formula  space group  case  method  remark  result
tetragonal Fe-Pt-Al compound Fe<sub>3</sub>Pt<sub>12</sub>Al  P4/mmm, #123  -  HSE06  not the ground state  magnetic moment 1.0 μB per atom
orthorhombic Ru-Rh-Ni-Cu compound RuRhNiCu  Cmm2, #35  -  BLYP  -  density of states within about 0.2 eV of the Fermi level 1.396 states/eV per atom; mean Fermi velocity 2.715 10⁵ m/s
tetragonal MnCdS<sub>2</sub> (manganese cadmium sulfide)  P-4m2, #115  -  LDA  not the ground state  magnetic moment 1.2 μB per atom
Sc2Ge2Se7  C2/m  -  r2SCAN  -  formation energy -0.8 eV per atom
Hf3Ta2TiN6  P3m1  -  r2SCAN  -  formation energy -1.7 eV per atom
orthorhombic R-13  Cmc2<sub>1</sub>, #36  at a pressure of 6 GPa  LDA  -  volume 11 Å³ per atom
tetragonal Sc-Ag-Al compound Sc<sub>5</sub>Ag<sub>4</sub>Al  P4/mmm, #123  -  LDA  doubtful: the average over energy may be far from the value at the Fermi level itself, and can even change the other way  density of states within about 0.2 eV of the Fermi level 0.786 states/eV per atom
L10 iron palladium  -  -  EAM (force field)  without LO-TO splitting  highest zone-center phonon 243 cm⁻¹
RhSn2  Cmce  +2% uniaxial strain along [100], other dimensions held  HSE06  doubtful: the average over energy may be far from the value at the Fermi level itself, and can even change the other way  density of states within about 0.4 eV of the Fermi level 0.292 states/eV per atom
monoclinic Fe-Pt-Ni compound FePt<sub>2</sub>Ni<sub>6</sub>  C2/m, #12  -  r2SCAN  -  volume 12 Å³ per atom
CF-type calcium monoaluminate  -  +1.5% isotropic strain within the (001) plane  r²SCANh  -  computed band gap 6.5 eV
tetragonal Ti-Co-Ir-Pt compound TiCoIrPt  P4<sub>2</sub>22, #93  -  LDA  -  density of states within about 0.4 eV of the Fermi level 1.142 states/eV per atom; spin polarisation near the Fermi level -40.29 %; largest spin moment on one atom 1.304 μB
monoclinic neptunium disilicide  C2/c, #15  [010] axis strained uniaxially by +3.6%  MACE-MPA-0 (machine-learned potential)  -  volume 19 Å³ per atom
monoclinic LiCdInSe<sub>3</sub> (lithium cadmium indium selenide)  Cm, #8  +1% isotropic strain within the (010) plane  HSE06  -  computed smallest direct gap 1.958 eV; hole mass (harmonic mean over directions) 0.460 m_e; energy relative to the unstrained cell 1.116 meV/atom; mean in-plane stress, positive in tension 0.654 GPa
trigonal WZrSTe<sub>3</sub>  P3m1, #156  -  rVV10  -  volume 27 Å³ per atom
cubic Sc-Ru-Pd compound Sc<sub>2</sub>RuPd  Fm-3m, #225  -  PET-OMat-S (machine-learned potential)  -  volume 17 Å³ per atom
monoclinic Nb<sub>2</sub>PbO<sub>6</sub> (niobium lead oxide)  C2/c, #15  -  evGW0@r²SCAN  -  computed band gap 4.4 eV
hexagonal Hf-Pd-Ga compound Hf<sub>6</sub>PdGa<sub>2</sub>  P-62m, #189  -  WC  -  density of states within about 0.2 eV of the Fermi level 0.936 states/eV per atom
Fr3CuAg2Bi2  C2/m  -  HSE06  -  formation energy -0.2 eV per atom
trigonal TiZrTaSe<sub>6</sub> (titanium zirconium tantalum selenide)  P3m1, #156  -  r²SCAN+rVV10  -  volume 23 Å³ per atom
rhombohedral CoNiS<sub>3</sub> (cobalt nickel sulfide)  R-3, #148  -  PBEsol  -  volume 14 Å³ per atom
trigonal ordered Ba<sub>0.5</sub>Ca<sub>0.5</sub>AgAs  P-3m1, #164  [11-20] axis strained uniaxially by +1.5%  r2SCAN  -  volume 25 Å³ per atom
Sr2FeNbO6  C2/m  -1.2% uniaxial strain along [010]  r2SCAN  not the ground state  magnetic moment 0.5 μB per atom
cubic MnCo<sub>2</sub>Ge (manganese cobalt germanide)  Fm-3m, #225  -3% isotropic strain within the (001) plane  r2SCAN  -  mean in-plane stress, positive in tension -8.921 GPa
tetragonal Ca<sub>3</sub>In<sub>2</sub>O<sub>6</sub> (calcium indium oxide)  I4/mmm, #139  at a pressure of 12 GPa  r2SCAN  -  onset of strong absorption (10 per μm) 4.778 eV; reflectance at 589 nm 11.36 %; refractive index at 589 nm 2.017; extinction coefficient at 589 nm 0.000; refractive index at 193 nm 2.462; extinction coefficient at 193 nm 0.667
Zr3PtNiAgAl3  P-62m  -  r²SCAN-L  doubtful: it includes the strain energy of another functional's geometry  energy relative to the P-6 order -0.564 meV/atom
Sr4Ga6O12S  I-43m  -  mBJ  -  computed smallest direct gap 5.034 eV
AgSn  Cmcm  -  r2SCAN  -  lattice constant a 3.671 Å; lattice constant b 10.66 Å; lattice constant c 4.524 Å; density 8.498 g/cm³; mean distance to the nearest neighbour 2.892 Å
H<sub>2</sub>CoO<sub>2</sub>  -  two-dimensional structure, 120° magnetically ordered state  PBEsol  -  height between the outermost atoms 4.089 Å
cubic Zr-Mn compound ZrMn<sub>2</sub>  Fd-3m, #227  -  PBEsol  -  density of states within about 0.2 eV of the Fermi level 1.092 states/eV per atom; spin polarisation near the Fermi level 36.09 %; largest spin moment on one atom 0.788 μB
orthorhombic Pb<sub>3</sub>ZrTi<sub>2</sub>O<sub>9</sub> (lead zirconium titanium oxide)  Cmmm, #65  at a pressure of 6 GPa  PBEsol  -  computed smallest direct gap 2.015 eV
monoclinic Sn<sub>5</sub>CdTe<sub>6</sub> (tin cadmium telluride)  C2/m, #12  [010] axis strained uniaxially by +3%  PET-OMat-S (machine-learned potential)  -  volume 33 Å³ per atom